First-principles data

O at the site of a nitrogen dangling bond with two Si neighbours and one Ga neighbour, near a Si3N4–polar Al0.25Ga0.75N interface, Al0.25Ga0.75N(0001) metal face/a-Si3N4 interface 1, 1.3 Å into the Si3N4; r2SCAN (remark: one site in one model; not checked against measurements); passivation reaction energy (negative if exothermic) exchanging atoms with O2 molecules and N2 molecules at a Fermi level at mid-gap of Al0.25Ga0.75N -3.13 eV